Simulation summary

When *Al(N(CH₃)₂)2Cl → *Al(N(CH₃)₂)2 + *Cl over θ-CuAl₂(001) (Al-terminated) is calculated with r2SCAN+rVV10//rev-vdW-DF2 (remark: this method puts whole depositions too far uphill), the energy of reaction with all species adsorbed separately is 0.75 eV.
We ran HSE06 at r2SCAN's lattice on C on O's site next to C on O's site in monoclinic HfO2 (P21/c) (charge 0, at a 4-fold site of O and a 3-fold site of O, C1 symmetry) and found that its C–C bond length at the defect is 1.383 Å.
When gaseous HfCp2F2 (name: bis(cyclopentadienyl)difluorohafnium) is calculated with ωB97M-V without VV10//ωB97X-D3(BJ) (remark: not checked against measurements), the average static electronic dipole polarizability is 20.1 Å³.
When the product complex of the gas-phase ligand exchange Rh(acac)(cod) + Zn(C2H5)2 → Rh(C2H5)(cod) + Zn(C2H5)(acac) (singlet; acac: acetylacetonate, cod: 1,5-cyclooctadiene) is calculated with ωB97X-D3(BJ), the entropy change from the isolated reactants at 298 K and 1 bar is -190.7 J/(mol K), the r_Rh–Zn (extra reactant–reactant bond) is 2.37 Å, the Mayer bond order of the extra rhodium–zinc bond connecting the two reactant fragments is 0.45, the r_Rh–C (extra reactant–reactant bond) is 2.22 Å, the Mayer bond order of the extra rhodium–carbon bond connecting the two reactant fragments is 0.44 and the r_Rh–H (extra reactant–reactant bond) is 2.20 Å.
We ran a collision-limit estimate on ωB97M(2)//PBE0-D3(BJ) with Lindemann falloff on the gas-phase reaction CH2CHNH2 → CH2CH + NH2 (remark: not checked against measurements) and found that its log10 of the upper limit to the rate constant in s⁻¹ at 300 °C in 100 Pa of N₂ is -21.4.
When the etch step (*O)SiF3 + HF(g) + NH3(g) → *OH + NH3(g) + SiF4(g) (HF breaking the last Si-O back bond, with NH3 as the proton's relay; once the site has reacted with 1 HF) on amorphous SiO2 with 4.1 F per nm² (at the Si that starts bonded to F at 1.56, F at 1.57, F at 1.57 and O at 1.61 Å, whose 1.61 Å bond breaks, 1.45 nm² cell) is calculated with r2SCAN+rVV10 (remark: not checked against measurements; a lower adsorbed state, with the proton already passed, may exist; one patch of a glass that a learned potential made; one site of one small amorphous model; the surface is metastable, as it has a lower form), the co-adsorption energy of the two reactant molecules (negative if bound) is -1.44 eV.
When solid Ga2(C7H8NO)2(Me)4 (C7H8NO has SMILES CC([O-])c1ccccn1) (molecular crystal, SG P2/c, 2 f.u./primitive cell) is calculated with rev-vdW-DF2, the average Ga–N bond length is 2.284 Å, the average Ga–O bond length is 2.049 Å, the average Ga–C bond length is 1.990 Å, the shortest intermolecular d(H···H) is 2.17 Å, the shortest intermolecular d(C···C) is 3.34 Å and the minimum intermolecular C–H distance is 2.86 Å.
When an In atom (bonded to 5 O; 2.29 Å from the defect) at an O vacancy (charge +2; the missing O was bonded to 4 In; nearest metals In at 2.3 Å, In at 2.5 Å, In at 2.6 Å, In at 2.7 Å and Zn at 3.2 Å) in amorphous In-Zn oxide (In:Zn = 5:1) is calculated with r2SCAN (remark: not checked against measurements; a learned potential made the glass; without the cell's charged background, about 0.2 eV higher per unit of positive charge; with the core hole its sign may differ), the initial-state In 1s core-level binding energy shift relative to the In average in the defect-free film is 0.48 eV and the ΔEB(In 1s, initial state) with respect to the same site in the defect-free cell is 0.15 eV.